DFT results

Within r²SCAN, Al9Pd2Ba (space group P6/mmm) is found to have a unscreened plasma energy of free electrons of 3.95 eV, a least unscreened plasma energy over polarisations of 3.75 eV, a lowest plasmon of 13.50 eV, a plasmonic quality −ε1/ε2 at 633 nm of 0.08, a sunlight absorbed by an opaque piece of 37 % and a daylight through a 10 nm film of 12 %.